Simulation summary

The reaction [C6H5N]H* + Mo(NMe2)4 → [C6H5N]Mo(NMe2)3* + HNMe2 (Mo(NMe2)4 = tetrakis(dimethylamido)molybdenum) at a full inhibitor layer of aniline (bound by aniline → C6H6N* + ½ H2; 2.7 per nm²), less one molecule per cell, on clean (110) surface of tungsten (surface cell area 1.48 nm²) was studied in r²SCAN+rVV10, where its d_short(H-N) of the reacting pairs at the TS equals 1.27 Å, its longer reacting H-N distance at the transition state equals 1.31 Å, its d_short(Mo-N) of the reacting pairs at the TS equals 2.30 Å and its longer reacting Mo-N distance at the transition state equals 3.02 Å.
MoCl5 adsorbed on a full inhibitor layer of methanesulfonic acid (bound by MeSO3H → CH3SO3* + ½ H2; 5.6 per nm²), less one molecule per cell, on clean (100) surface of TiN (1.78 nm² slab cell, gas phase at 10 Pa) was studied in transition-state theory on rev-vdW-DF2//r²SCAN+rVV10 (remark: not checked against measurements; each molecule is taken to wait as the bound ion; the adsorbed precursor is ionized, so this holds only at about one per cell; with estimated vibrations), where its log10 θ_mol,eq (fractional, non-reactive) at 400 °C equals -5.6.
Within transition-state theory on r²SCAN+rVV10, H2 adsorbed on amorphous Si3N4 with 4.3 NH2 and 4.3 NH per nm², carrying the product of Ru(PhEt)(Et-chd) → Ru(PhEt)* + Et-chd (1.16 nm² cell) (remark: not checked against measurements; includes a rearrangement of the surface; one patch of a glass that a learned potential made; the precursor's own reaction is doubtful; the reference surface relaxed to a lower form; the slab has a lower form) is found to have an Arrhenius E_des for intact molecular desorption at 250 °C of 0.11 eV, a log₁₀ of the Arrhenius prefactor for desorption of the intact molecule, in s⁻¹, at 250 °C of 12.4, a log10 of the first-order rate constant for molecular desorption in s⁻¹ at 150 °C of 11.1, a log10 of the first-order rate constant for molecular desorption in s⁻¹ at 250 °C of 11.3, a log10 of the first-order rate constant for molecular desorption in s⁻¹ at 350 °C of 11.5 and a log10 of the first-order rate constant for molecular desorption in s⁻¹ at 450 °C of 11.6.
Within transition-state theory on rev-vdW-DF2//r²SCAN+rVV10, the reaction OH* + Si(nBu)(OH)3 → C4H11O3Si* + H2O (Si(nBu)(OH)3 = butyltrihydroxysilane) on methylated amorphous SiO2 (a model of SiOCH), with 2.8 Si-CH3 and 1.4 OH per nm² (1.45 nm² cell, gas at 10 Pa) (remark: this method missed its lab check on sticking probabilities; one patch of a glass that a learned potential made; the slab may have a lower form) is found to have a log10 of the forward rate constant from the adsorbed state (s⁻¹) at 250 °C of -1.4.
The reaction Hf(NMe2)4 → HfC8H24N4(H)* (in which the surface's O-H bond parts, with what it took from the surface in brackets; Hf(NMe2)4 = tetrakis(dimethylamido)hafnium) at a full inhibitor layer of FC6H4NH2 (bound by FC6H4NH2 + OH* → C6H5NF* + H2O; 3.3 per nm²) on amorphous HfO2 with 6.7 OH/nm² (surface cell area 1.19 nm²) was studied in optB88-vdW//r²SCAN+rVV10 (remark: not checked against measurements; one patch of a glass that a learned potential made), where its transition-state energy relative to the separated reactants equals -0.66 eV, its activation barrier from the adsorbed state equals 0.47 eV and its reaction energy to the adsorbed products, relative to the separated reactants equals -1.18 eV.
Within r²SCAN+rVV10, the reaction Ru(acac)3 → C15H20O6Ru* + H* (by C-H scission; Ru(acac)3 = tris(acetylacetonato)ruthenium) at a full inhibitor layer of bis(dimethylamino)dimethylsilane (bound by SiMe2(NMe2)2 → SiC6H17N2* + ½ H2; 1.9 per nm²), less one molecule per cell, on clean (0001) surface of ruthenium (surface cell area 1.57 nm²) (remark: not checked against measurements) is found to have a reaction energy to the adsorbed products, relative to the separated reactants of -2.43 eV.
The reaction HfCpCl3 → C5H4Cl3Hf* + H* (by C-H scission, with the H going to the surface's N; HfCpCl3 = trichloro(cyclopentadienyl)hafnium) on pristine cubic TaN(100), distorted (1.54 nm² slab cell, gas phase at 10 Pa) was studied in transition-state theory on r²SCAN+rVV10 (remark: this method missed its lab check on sticking probabilities; a structure isn't fully relaxed; its electronic state is in doubt; the ideal slab's distortion is peculiar to this cell; the product can fall back, so it assumes a further step that takes 1 s; with estimated vibrations), where its log₁₀ of the net reaction rate per surface site (s⁻¹) at 150 °C, side reactions ignored equals -5.6, its log₁₀ of the net reaction rate per surface site (s⁻¹) at 250 °C, side reactions ignored equals -4.4, its log₁₀ of the net reaction rate per surface site (s⁻¹) at 350 °C, side reactions ignored equals -3.6 and its log₁₀ of the net reaction rate per surface site (s⁻¹) at 450 °C, side reactions ignored equals -3.0.
H2O adsorbed on a full inhibitor layer of pyridine (bound by pyridine → C5H4N* + H*; 2.0 per nm²) on amorphous MoO3 with an OH density of 4.1 nm⁻², as a model of native Mo oxide (1.46 nm² slab cell, gas phase at 10 Pa) was studied in transition-state theory on optB88-vdW//r²SCAN+rVV10 (remark: r2SCAN+rVV10 missed its lab check on layers' densities and losses; a structure isn't fully relaxed; its electronic state is in doubt; one patch of a glass that a learned potential made), where its log10 θ_mol,eq (fractional, non-reactive) at 250 °C equals -7.0.
Within optB88-vdW//r²SCAN+rVV10, the reaction [C6H5N]H* + AlH3(NMe3) → [C6H5N]AlH2(NMe3)* + H2 (AlH3(NMe3) = trihydrido(trimethylamine)aluminium) at a full inhibitor layer of aniline (bound by aniline → C6H6N* + ½ H2; 5.4 per nm²) on clean (111) surface of copper (surface cell area 1.48 nm²) (remark: not checked against measurements; from a constrained structure, not a true saddle) is found to have a transition-state energy relative to the separated reactants of 4.13 eV and an activation barrier from the adsorbed state of 4.57 eV.
The reaction C5H7O2* + H2O → Hacac + OH* at a full inhibitor layer of acetylacetone (enol) (bound by Hacac → C5H7O2* + ½ H2; 2.7 per nm²) on clean (0001) surface of cobalt (surface cell area 1.47 nm²) was studied in rev-vdW-DF2//r²SCAN+rVV10 (remark: r2SCAN+rVV10 missed its lab check on layers' densities and losses), where its reaction energy to the adsorbed products, relative to the separated reactants equals 0.36 eV, its ΔE_rxn (separated reactants → separated products) equals 0.72 eV and its byproduct desorption energy, E_des equals 0.35 eV.
MoOCl4 adsorbed on Mo(110) surface covered by half a monolayer of oxygen on triply coordinated sites in a (2×1) pattern (surface cell area 1.12 nm²) was studied in rev-vdW-DF2//r²SCAN+rVV10 (remark: not checked against measurements; a lower, reacted state exists; a structure isn't fully relaxed; includes a rearrangement of the surface), where its molecular adsorption energy, E(surface + molecule) − E(surface) − E(molecule) equals -2.32 eV.
HfCl4 adsorbed on a full inhibitor layer of pyridine (bound by pyridine → C5H4N* + H*; 3.8 per nm²), less one molecule per cell, on clean C54-TiSi2(001) (surface cell area 1.57 nm²) was studied in transition-state theory on rev-vdW-DF2//r²SCAN+rVV10 (remark: not checked against measurements; the slab has a lower form; with estimated vibrations), where its Arrhenius E_des for intact molecular desorption at 250 °C equals 1.75 eV, its log10 of the first-order rate constant for molecular desorption in s⁻¹ at 150 °C equals -3.2, its log10 of the first-order rate constant for molecular desorption in s⁻¹ at 250 °C equals 0.8 and its log10 of the first-order rate constant for molecular desorption in s⁻¹ at 350 °C equals 3.5.
The reaction Si-H* + RuCp2 → Si-Ru(C5H5)* + CpH (with further changes of bonds; RuCp2 = bis(cyclopentadienyl)ruthenium) on Si0.5Ge0.5(100)-(2×1), with one H on each dimer atom (1.22 nm² cell) was studied in HSE06-D3(BJ)//r²SCAN+rVV10 (remark: not checked against measurements; one random arrangement of the alloy; the gaseous product is hardly bound there), where its reaction energy to the adsorbed products, relative to the separated reactants equals 0.91 eV.
Within rev-vdW-DF2//r²SCAN+rVV10, the reaction Si-H* + Ru(tmm)(CO)3 → Si-Ru(CO)3(tmm·H)* (Ru(tmm)(CO)3 = tricarbonyl(trimethylenemethane)ruthenium) on Si(100)-(2×1), with one NH2 and one H on each dimer, and every NH2 on the same side of the row (1.18 nm² cell) (remark: r2SCAN+rVV10 missed its lab check on barriers; from a constrained structure, not a true saddle) is found to have an activation barrier from the adsorbed state of 1.70 eV and a transition-state energy relative to the separated reactants of 1.24 eV.